1. MgCo2V2O8 in C2/m: the filling of voids (a learned potential's choice of filling) lithium atoms accommodated per host formula unit 1